{"formula": "near-interfacial H_i defect in an a-HfO2/a-InGa3Zn2O8 stack", "case": "z = 0.9 Å into a-InGa3Zn2O8 (z = 0 at interface 2), nearest bonded atoms 1 O at q = +1, 1 Hf and 2 Zn at q = -1", "xc": "HSE", "remark": "one site in one model; one charge is only metastable; the glass itself may hold the carrier; this method missed its lab check; includes rebonding", "offset ΔQ of the potential energy minima in the configuration coordinate diagram, +1/-1 [amu^½ Å]": 11.4}
{"formula": "indium phosphide (InP)", "sg": "F-43m, No. 216", "case": "V_P at the (111) ISF, charge state +1", "xc": "r2SCAN (VASP)", "remark": "not checked against measurements; the reference site may not be converged; a lower structure may be missing; uncertain by about 0.005 eV from the potential step across the fault", "dopant segregation energy at the site closest to the fault plane, taken from the side of the polar fault with the lower dopant energy, negative values meaning segregation is favored [eV]": -0.070}
{"formula": "Ag in place of one Cu atom 1.2 Å below the Cu(110) surface", "xc": "rev-vdW-DF2", "remark": "this method missed its lab check on pure metals", "substitution energy of Ag for Cu relative to bulk Ag and bulk Cu [eV]": 0.25, "energy of the impurity at this site relative to the same kind of site 3.7 Å deep (negative means more stable here) [eV]": -0.17}
{"formula": "the gas-phase dissociative ionization e⁻ + SnCl2(NMe2)2 → SnCl(NMe2)2⁺ + Cl + 2 e⁻", "xc": "PBE0-D3(BJ)//ωB97X-D3(BJ)", "remark": "not checked against measurements; a ground state's spin is unsure", "reaction threshold energy from thermochemistry at 0 K [eV]": 10.58}
{"formula": "regular Si-N bond near the interface of Si2N2O on Si(001)", "case": "2.2 Å into the amorphous Si2N2O from interface 1, total charge 0, reaction: Si-N + H2 → Si-H + H-N", "xc": "r²SCAN", "remark": "one path at one site in one model; not checked against measurements", "E_TS − E_IS [eV]": 0.85, "reverse energy barrier [eV]": 1.68, "reaction energy (negative = exothermic) [eV]": -0.83}
{"formula": "hexagonal palladium silicide", "xc": "r2SCAN + Boltzmann transport", "remark": "this method missed its lab check; the phonons aren't converged", "electron-phonon resistivity at 373 K along [100] [μΩ cm]": 31.4, "electrical resistivity due to phonon scattering at 373 K, current along c [μΩ cm]": 23.3, "direction-averaged phonon-limited resistivity at 373 K [μΩ cm]": 28.2}
{"formula": "Ge3LiSr2", "sg": "Fddd, No. 70", "case": "r2SCAN-relaxed structure, a < b < c", "xc": "r²SCAN", "remark": "its Fermi surface is small, so slight doping could change this greatly", "average Fermi velocity [×10⁵ m/s]": 2.24}
{"formula": "clean (100) surface of TiN", "case": "reaction [C6H4N3]* + MoCl5 → Cl* + [C6H4N3]MoCl4* at a full inhibitor layer of benzotriazole (bound by benzotriazole → C6H4N3* + ½ H2; 5.0 per nm²), at a gas pressure of 10 Pa, in a 1.78 nm² simulation cell", "xc": "transition-state theory on rev-vdW-DF2//r2SCAN+rVV10", "remark": "not checked against measurements; a structure isn't fully relaxed; from a constrained structure, not a true saddle; its electronic state is in doubt; the adsorbed precursor is ionized, so this holds only at about one per cell; with estimated vibrations", "decadic logarithm of the rate coefficient in s⁻¹ for reaction out of the adsorbed state at 400 °C": -38.5}
{"formula": "gaseous MoO2(OiPr)⁺", "case": "cation of: isopropoxodioxomolybdenum", "xc": "ωB97M-V//ωB97X-D3(BJ)", "ground-state spin multiplicity (2S + 1)": 1}
{"formula": "gas-phase dissociative electron attachment e⁻ + SiF2(SMe) → SiF(SMe) + F⁻", "xc": "ωB97M-V//ωB97X-D3(BJ)", "remark": "not checked against measurements", "reaction threshold energy from thermochemistry at 0 K [eV]": 1.13}
{"formula": "gas-phase dissociative electron attachment e⁻ + ZrCp2 → ZrCp⁻ + Cp", "xc": "B2GP-PLYP-D3(BJ)//ωB97X-D3(BJ)", "remark": "not checked against measurements", "reaction threshold energy from thermochemistry at 0 K [eV]": 4.43}
{"formula": "CCHCHCHCCHCH2CO(ads) → CH2CHCCHCHCHC(ads) + CO(ads) on Rh(111)", "xc": "harmonic transition-state theory on RPBE//rev-vdW-DF2", "lg(k_fwd/s⁻¹) at 200 °C": 4.8, "lg(k_fwd/s⁻¹) at 300 °C": 6.3, "lg(k_fwd/s⁻¹) at 400 °C": 7.4, "log10(k_rev/s⁻¹) at 300 °C, per site at unit coverages": -4.0}
{"formula": "HF2⁻-induced splitting of the Si–N bond of the water-solvated silicon nitride cluster Si(NH2)2(OH)-NHSiH3", "case": "with 3 extra explicit water molecules and 1 M etchant, via an associative route", "xc": "DLPNO-CCSD(T)/CBS//B3LYP-D4 plus ωB97M-V/SMD solvation", "remark": "this method missed its lab check; the change with temperature is unreliable; probably overstates the barrier, as another protonated group would leave first; ωB97M-V's Si-N barriers are far below those from measured etch rates", "log10 of the reaction rate per bond in 1/s from the Eyring equation at 80 °C with 1 M etchant": -0.3}
{"formula": "Mo(110) slab with a p(2×1) array of O adatoms in threefold-coordinated hollows (½ monolayer)", "case": "C atom (bonded to 2 C and S) of intact adsorbed PhSH, surface coverage 0.89 nm⁻²", "xc": "r2SCAN+rVV10", "smallest bond length d(C–C) [Å]": 1.39, "longest C–C bond length [Å]": 1.40, "C-S bond distance [Å]": 1.78, "height above the topmost non-hydrogen atom of the adsorbate-free surface [Å]": 2.1}
{"formula": "the gas-phase ligand exchange BCl3 + SiH3N(CH3)2 → BCl2N(CH3)2 + SiH3Cl", "xc": "r2SCAN-D4//ωB97X-D3(BJ)", "remark": "not checked against measurements", "enthalpy of activation at 298 K (singlet pathway, from separated reactants) [kJ/mol]": -25.2}
{"formula": "H/Ge(100)-(2×1) at 1 ML coverage (one H on each dimerized Ge)", "case": "band of the antisymmetric deformation of CH3 bonded to N (4 modes per cell) at the reacting site after the step Ge-H* + SiMe3(NMe2) → Ge-NMe2* + SiHMe3, simulation cell of 1.3 nm²", "xc": "r2SCAN+rVV10", "remark": "not checked against measurements; this method's intensities are noisy on Si and Ge, and weak ones by twofold or more; the product may have lower forms", "absolute IR intensity A per cell (E-field perpendicular to the surface) [km/mol]": 5.9}
{"formula": "aqueous-phase oxidation of Si(GeH3)2F-GeH3 (a model cluster for SiGe) with H2O2 at the Si-Ge bond", "case": "extra explicit H2O: 3, etchant: 1 mol/L, reaction type: multistep oxidation", "xc": "r2SCAN-D4/SMD//B3LYP-D4", "remark": "this method missed its lab check; in ωB97M-V/SMD it lies below a neighboring minimum, so is no barrier from that side", "free energy of TS1 (Si–O formation with H transfer) relative to the isolated reactants at 25 °C [kJ/mol]": 38.4}
{"formula": "amorphous indium gallium oxide with an atomic In:Ga ratio of 1:1", "case": "Ga atom (bonded to 4 O; 3.11 Å from the defect) at an O vacancy holding one H (charge +1; as H on metal; the missing O was bonded to 2 In and 1 Ga; nearest metals Ga at 1.7 Å, In at 2.1 Å, In at 2.8 Å, Ga at 3.1 Å and Ga at 3.2 Å)", "xc": "HSE06 on r2SCAN geometries", "remark": "such values missed their lab check; a learned potential made the glass", "C_Q (e²qQ/h) of ⁷¹Ga [MHz]": 12.8}
{"formula": "silicon (Si)", "case": "Co_i defect, overall spin moment 2 μB when the defect charge is +1, 1 μB when it is 0", "xc": "DD-r2SCAN", "remark": "the spin is unsure", "generalized coordinate change ΔQ, charge states +1/0 [amu^½ Å]": 1.90, "largest shift in atomic position between the relaxed +1 and 0 charge states [Å]": 0.21}
{"formula": "otherwise H-saturated Si(001)(2×1)", "case": "reaction SiH2CH3* + H* → SiH2* + CH4(g) (elimination from an adsorbed fragment; the group's CH3 leaves with the other site's H) at neighbouring atoms of two dimers in one row (Ge-SiH2CH3 and Ge-H), surface supercell of 2.36 nm²", "xc": "rev-vdW-DF2//r2SCAN+rVV10", "remark": "not checked against measurements; the path's product lies well above the lowest", "E_b,rev referenced to the adsorbed products [eV]": 0.62}
{"formula": "aqueous In(OH)2(H2O)-OIn(OH)2(H2O) + HCl reaction (In–O cleavage, In2O3 cluster model)", "case": "alternative to the lowest reaction path found, bond from metal to entering group formed first, 3 extra explicit waters, c(etchant) = 1 mol/L, etchant fragments already together", "xc": "LC-ωPBE-D3(BJ)/SMD//B3LYP-D4", "remark": "this method missed its lab check; the metal has fewer neighbors than in many solids, so may react far more easily than its film; the metal may hold too few waters; ωB97M-V's barriers on metals are below measured ones; forms with a further bridge, which can be much lower, were left out", "effective activation Gibbs energy at 25 °C (maximum rise above the lowest preceding minimum, reactants included) [kJ/mol]": 37.7}
{"formula": "amorphous In-Ga-Zn oxide (In:Ga:Zn = 3:1:1)", "case": "In atom (neighbours O at 2.08, 2.08, 2.12 and 2.14 Å; H at 1.82 Å; nearest metal Zn at 3.28 Å; 1.82 Å from the defect) at an O vacancy holding one H (charge +1; as H on metal; the missing O was bonded to 3 In; nearest metals In at 2.1 Å, In at 2.1 Å, In at 2.1 Å, Ga at 3.5 Å and In at 3.8 Å)", "xc": "r²SCAN", "remark": "such values missed their lab check, which had only other elements; a learned potential made the glass", "¹¹⁵In NQCC (C_Q) [MHz]": 331, "asymmetry η_Q of the quadrupole coupling tensor": 0.12}
{"formula": "LiTaO3 (space group R3c), 180° domain boundary on (10-10)", "case": "X-wall, +3% biaxial strain in the basal plane", "xc": "r²SCAN", "DW width 2ξ from tanh fit [Å]": 2.7}
{"formula": "amorphous indium zinc oxide with an atomic In:Zn ratio of 1:3", "case": "O atom (bonded to 2 In and 2 Zn; 3.91 Å from the defect) at interstitial H (charge -1; as a hydroxyl; nearest metals Zn at 2.4 Å, Zn at 2.5 Å, Zn at 2.6 Å, Zn at 2.6 Å and Zn at 2.7 Å)", "xc": "LAK on r2SCAN geometries", "remark": "such values missed their lab check; a learned potential made the glass; it may ionize in a larger cell; metals trap two of the electrons, and in HSE06 such forms are almost never as stable as charge +1", "C_Q(¹⁷O) [MHz]": -1.86}
{"formula": "bare Mo(110) versus amorphous SiO2 with 4.1 OH per nm²", "case": "initial uptake of Mo(CO)6 with no inhibitor, precursor at 10 Pa", "xc": "transition-state theory on optB88-vdW//r2SCAN+rVV10 (no better than guessing on published processes)", "remark": "r2SCAN+rVV10 missed its lab check on sticking probabilities; first steps on ideal surfaces, not a film's selectivity; one patch of a glass that a learned potential made; the slab has a lower form; this approach missed its lab check on selectivity; uptake on Mo(110) may be too high", "log10[uptake rate on Mo(110) / uptake rate on SiO2] at 150 °C": 7.1, "log10[uptake rate on Mo(110) / uptake rate on SiO2] at 250 °C": 6.6, "log10[uptake rate on Mo(110) / uptake rate on SiO2] at 350 °C": 6.2}
{"formula": "CCHCHC(CC)CC_ads on ruthenium (10-11)", "xc": "optB88-vdW//rev-vdW-DF2", "remark": "the same calculation in rev-vdW-DF2 missed its lab check", "formation energy ΔE_f with respect to gaseous CH4 and H2 [eV]": 8.59}
{"formula": "EtNH2 adsorbed on bare W(110)", "case": "coverage 0.88 per nm², intact", "xc": "r2SCAN+rVV10", "remark": "this method missed its lab check", "E_slab+ads − E_slab − E_ads,free [eV]": -1.59}
{"formula": "alpha-nickel diarsenide", "case": "r2SCAN-relaxed structure, a < b < c", "xc": "r²SCAN", "average Fermi velocity [×10⁵ m/s]": 4.03}
{"formula": "the gas-phase dissociative electron attachment e⁻ + SiMe2Cl → SiMe2⁻ + Cl", "xc": "ωB97M-V//ωB97X-D3(BJ)", "remark": "not checked against measurements", "reaction threshold energy from thermochemistry at 0 K [eV]": 3.37}
{"formula": "OH-terminated wurtzite ZnO(0001) (5.6 bridging OH nm⁻²)", "case": "band of the bend of OH bonded to three Zn (the higher in wavenumber of 2 such; 9 modes per cell), simulation cell of 1.1 nm²", "xc": "rev-vdW-DF2", "remark": "such values missed their lab check in r2SCAN+rVV10; the slab has an unscreened polarization field", "intensity-weighted harmonic frequency ΣI_iω_i/ΣI_i [cm^-1]": 584}
{"formula": "O adsorbed on clean Al(111), coverage 14.5 nm⁻²", "case": "reaction H2O(g) → O(surface) + H2(g), cell area 0.83 nm²", "xc": "r2SCAN+rVV10", "remark": "this method missed its lab check", "mean energy change of the reaction on going from zero to this coverage [eV]": -2.61}
{"formula": "substitutional N at the O site in a-InGaZnO with In:Ga:Zn = 1:4:1", "case": "O site, originally CN = 3 with r(O–Ga) = 1.87, 2.10 Å and r(O–In) = 2.18 Å, E_C − E_F = 0, w.r.t. ½N2 and ½O2", "xc": "r²SCAN", "remark": "a learned potential made the glass; not checked against measurements, and a related check on crystals missed; a single hole may be bound too weakly; one site in one model", "ΔE_f (charge 0) [eV]": 4.32}